DFT results

DFT-LDA predicts that the polar orthorhombic Pca21 phase of ZrO2 with selenium on 3.12% of the anion sites (no applied stress, Zr32O62Se2 model cell, single-domain crystal, axis convention: 1 the longest axis, 3 parallel to P on the fluorite-referenced branch) (remark: not checked against measurements) has an e33 of -2.20 C/m2, an e31 of -0.85 C/m2, an e32 of -2.42 C/m2, an e15 of -0.19 C/m2 and an e24 of 0.61 C/m2.
r²SCAN+rVV10 gives polar Pca2₁ HfO2 with cation-site fractions of 6.25% La and 6.25% P (fully relaxed, one Hf28La2P2O64 special quasirandom structure (SQS), single-domain, x_1 along the long axis and x_3 along P, with P referenced to fluorite) (remark: not checked against measurements; the polar phase is strongly distorted) an e33 of -2.01 C/m2, an e31 of -0.53 C/m2, an e32 of -1.72 C/m2, an e15 of 0.28 C/m2 and an e24 of 0.11 C/m2.
HSE06 hybrid DFT gives the polar orthorhombic Pca21 phase of HfO2 with sulfur on 6.25% of the anion sites (no applied stress, Hf32O60S4 model cell, single-domain crystal, axis convention: 1 the longest axis, 3 parallel to P on the fluorite-referenced branch) (remark: not checked against measurements) an e33 of -1.65 C/m2, an e31 of -1.47 C/m2, an e32 of -1.69 C/m2, an e15 of -0.35 C/m2 and an e24 of 0.43 C/m2.